[transition-state theory on rev-vdW-DF2//r²SCAN+rVV10] otherwise H-covered Si(001)-2×1, reaction NH3(g) → NH2* + H* (dissociative adsorption; NH2 goes to the Si atom and H to the Ge atom) at the two atoms of one dimer (bare Si and bare Ge), 2.36 nm² cell (remark: r2SCAN+rVV10 missed its lab check on barriers): lg(r/s⁻¹) per free surface site, gas → TS, 1 Torr, 600 °C = 4.4, lg(r/s⁻¹) per free surface site, gas → TS, 1 Torr, 800 °C = 4.1, lg(r/s⁻¹) per free surface site, gas → TS, 1 Torr, 1000 °C = 3.9, lg(k/s⁻¹), adsorbed state → TS, at 400 °C = 6.7, lg(k/s⁻¹), adsorbed state → TS, at 600 °C = 8.1, lg(k/s⁻¹), adsorbed state → TS, at 800 °C = 9.0
[transition-state theory on RPBE//r²SCAN+rVV10] amorphous SiO2 (1.4 free OH per nm²), ligand transfer O* + NbCl5 → O-NbCl4* + Cl*, which hands Cl to a top Si atom (originally bonded to 4 O), periodic surface cell, 1.45 nm² in area (remark: not checked against measurements; a higher saddle may lie on the way; a lower path may exist; one patch of a glass that a learned potential made; the site is in a strained three-membered ring; the surface is metastable, as it has a lower form): log10 of the pseudo-first-order rate constant in s⁻¹ per free site, from the gas at 1 Torr and 150 °C = -18.7, log10 of the pseudo-first-order rate constant in s⁻¹ per free site, from the gas at 1 Torr and 250 °C = -15.1, log10 of the pseudo-first-order rate constant in s⁻¹ per free site, from the gas at 1 Torr and 350 °C = -12.7